Simulation summary

r²SCAN with HSE06 band edges gives a carbon-for-oxygen substitution (C_O) in Cs2UO2(P2O7) (Pmmn) (site 2b at 0.25 0.75 0.09) (remark: further charges may be stable) an ε(+1/+2) − Ev of 0.82 eV, an Ec − ε(+1/+2) of 3.53 eV, an ε(0/+1) − Ev of 1.95 eV and an Ec − ε(0/+1) of 2.40 eV.

DFT-HSE06 gives a vacancy on the gallium sublattice (V_Ga) in SrLaGa3O7 (Cmm2) (site 4e at 0 0.36 0.54) an ε(+2/+3) − Ev of 0.54 eV, an Ec − ε(+2/+3) of 4.51 eV, an ε(+1/+2) − Ev of 0.94 eV, an Ec − ε(+1/+2) of 4.10 eV, an ε(0/+1) − Ev of 2.09 eV and an Ec − ε(0/+1) of 2.95 eV.